Simulation summary

When Ni9Ge (P4/m) is calculated with DFT-r2SCAN, the net spin moment is 0.51 Bohr magnetons per atom.
When SrNb2O5 (P2/m) is calculated with DFT-r2SCAN, the mean atomic volume is 13.3 Å^3/atom.
When CoTeO4 (P21/c) is calculated with r²SCAN+U, the bulk modulus K is 160 GPa.
When Rb3K(BF4)4 (P21/m) is calculated with DFT-r2SCAN, the mass density is 3.02 g/cm³, the formation energy with respect to competing phases is 1 meV per atom and the cohesive energy (E_coh) is 5.00 eV per atom.
When Gd2IrO5 (P4/ncc) is calculated with DFT-r2SCAN, the mass density is 9.45 g/cm³, the cohesive energy (E_coh) is 6.33 eV per atom and the electronic DOS g(EF) is 0.243 per eV per atom.
When the (110) TiV2In surface (Fm-3m) is calculated with DFT-r2SCAN, the E_vac − EF is 4.32 eV.
We ran DFT-r2SCAN on gamma-germanium(IV) nitride and found that its mass density is 6.56 g/cm³, its formation energy with respect to competing phases is 108 meV per atom and its cohesive energy (E_coh) is 4.46 eV per atom. When it is measured, the density is 6.57 g/cm³ (γ, spinel).
When Gd3Ni2Pb (P-3m1) is calculated with DFT-r2SCAN (remark: the magnetic order is undecided), the largest site-resolved magnetic moment is 7.12 Bohr magnetons, the saturation magnetic polarisation Js is 1.76 T, the abs(P(EF)) is 11 % and the energy change from FM to the most stable non-FM ordering is 2 meV per magnetic atom.
We ran r²SCAN+rVV10 on Y2NbS5 (C2/c) and found that its net spin moment is 0.00 Bohr magnetons per atom.
When AgCuPdO2 (P2) is calculated with DFT-r2SCAN, the formation energy per atom is -0.42 eV per atom.
When yttrium orthoborate (YBO3) (P21) is calculated with DFT-r2SCAN, the modulus of rigidity (G) is 85 GPa and the Young's modulus E is 218 GPa.
When CaIrO3F (Pbcn) is calculated with DFT-r2SCAN, the mass density is 6.74 g/cm³, the formation energy with respect to competing phases is 35 meV per atom and the cohesive energy (E_coh) is 5.19 eV per atom.
When SnMoO5 (C2/m) is calculated with r²SCAN+rVV10, the mean atomic volume is 12.8 Å^3/atom.
When Cu2FeSc3O7 (R3m) is calculated with r²SCAN+U, by a search for non-collinear orders, the net magnetisation with non-collinear spins allowed is 0.00 μB per formula unit.
We ran r²SCAN+U on Ti2NbO5 (C2) and found that its largest site-resolved magnetic moment is 0.64 Bohr magnetons and its saturation magnetic polarisation Js is 0.00 T.
We ran DFT-r2SCAN on Mg2V3S5 (P-3m1) and found that its mass density is 3.62 g/cm³, its formation energy with respect to competing phases is 30 meV per atom and its cohesive energy (E_coh) is 4.65 eV per atom.